DFT results

1. monoclinic hafnium dioxide, tantalum replacing hafnium complexed with carbon replacing oxygen, -1 charge state, on the oxygen site with 4 hafnium neighbors between 2.14 and 2.25 Å: r²SCAN (remark: such values missed their lab check) O 1s binding energy shift relative to defect-free bulk in the initial-state approximation (single atom 3.3 Å from the defect centre) -0.27 eV, initial-state O 1s ΔBE referenced to the defect-free host (1 atom, distance to defect center 3.4 Å, algebraic minimum over 2 nonequivalent sites at that distance) -0.35 eV, initial-state O 1s core-level shift (CLS, binding-energy scale) from pristine bulk for one atom in the shell 3.4 Å from the defect center, higher in value of the shell's 2 site classes -0.24 eV, O 1s binding energy shift relative to defect-free bulk in the initial-state approximation (single atom 3.5 Å from the defect centre) -0.25 eV, O 1s binding energy shift relative to defect-free bulk in the initial-state approximation (single atom 3.7 Å from the defect centre) -0.27 eV, O 1s binding energy shift relative to defect-free bulk in the initial-state approximation (single atom 4.3 Å from the defect centre) -0.29 eV